Computed values

- PTaO4 [Cmmm, orthorhombic]: PBEsol (remark: without LO-TO splitting) highest optical phonon frequency at Γ 804 1/cm